First-principles data

According to r2SCAN meta-GGA, the AlF6LiRb2 (11-20) surface [No. 164] (8.8 Å slab) has a conduction band minimum below the vacuum level of 1.15 eV.